orthorhombic Au4Rh3Ru [C222, no. 21]; r²SCAN; longitudinal sound velocity vl (polycrystalline): 4.249 km/s; vt (polycrystal): 1.874 km/s; θD from the mean sound velocity: 252.6 K
Cd4Zn2Se5Te [P3m1], at 0.5 GPa; GGA-PBEsol (remark: without LO-TO splitting); highest-frequency Γ mode without LO–TO splitting: 219 cm⁻¹